First-principles data

Task: estimate the DFT-r2SCAN result for Ti2PdAl3 (R-3m) (on the lattice of Zr2PdAl3).
Answer: density of states within about 0.2 eV of the Fermi level 0.497 states/eV per atom, spin polarisation near the Fermi level -13.37 % and largest spin moment on one atom 1.106 μB

Task: estimate the rSCAN result for rhombohedral CdGeN2 (cadmium germanium nitride) (No. 166).
Answer: density of states within about 0.2 eV of the Fermi level 0.142 states/eV per atom

Q: What does DFT-r2SCAN give for orthorhombic PtPdGeSi (No. 31)?
A: The density of states within about 0.2 eV of the Fermi level is 0.245 states/eV per atom.

Q: What does HSE12 give for trigonal La3Sb2Te (No. 164) (constrained to the Y3Sb2Te lattice)?
A: The density of states within about 0.2 eV of the Fermi level is 0.254 states/eV per atom.

Task: estimate the DFT-HSE06 result for rhombohedral Hf2In2N (No. 166).
Answer: density of states within about 0.2 eV of the Fermi level 0.300 states/eV per atom

Task: estimate the rSCAN result for body-centered tetragonal indium (remark: doubtful: the k-mesh, or the interpolation on it, may be too coarse).
Answer: density of states within about 0.2 eV of the Fermi level 0.414 states/eV per atom

Task: estimate the DFT-HSE06 result for monoclinic TiSnSe2Te2 (No. 12).
Answer: density of states within about 0.2 eV of the Fermi level 0.317 states/eV per atom

Q: What does r²SCAN+SOC give for cubic LaAuCu4 (No. 216)?
A: The density of states within about 0.2 eV of the Fermi level is 0.460 states/eV per atom.

Q: What does DFT-HSE06 give for tetragonal NbCu3 (No. 139)?
A: The density of states within about 0.2 eV of the Fermi level is 0.240 states/eV per atom and the mean Fermi velocity is 5.788 10⁵ m/s.

Q: What does DFT-PBEsol give for hexagonal W4GaGeC2 (No. 187)?
A: The density of states within about 0.2 eV of the Fermi level is 0.463 states/eV per atom, the shear modulus (Hill average) is 100.7 GPa, the Young's modulus (Hill average) is 265.0 GPa, the elastic constant C11 is 346.1 GPa, the elastic constant C12 is 152.0 GPa and the elastic constant C13 is 204.5 GPa.

Task: estimate the rVV10 result for tetragonal Pd5SnSe2 (No. 139) (+3% biaxial (001) strain at constant perpendicular cell length).
Answer: density of states within about 0.2 eV of the Fermi level 0.565 states/eV per atom and mean in-plane stress, positive in tension 3.273 GPa

Task: estimate the BLYP result for tetragonal CoMn3Ni4 (No. 123) (+1.6% axial strain in the [110] direction) (remark: not the ground state).
Answer: density of states within about 0.2 eV of the Fermi level 1.328 states/eV per atom, spin polarisation near the Fermi level 12.13 % and largest spin moment on one atom 1.704 μB